Simulation summary

r2SCAN run on amorphous phase of InGaZnO4 (270 K/ps quench), O atom (bonded to 1 In, 1 Ga and 2 Zn at 1.95 to 2.25 Å), defect-free, quenched sample 5 (remark: such values missed their lab check; a learned potential made the glass) finished: ¹⁷O quadrupole coupling C_Q (eQV_zz/h) = 1.87 MHz, EFG tensor asymmetry = 0.89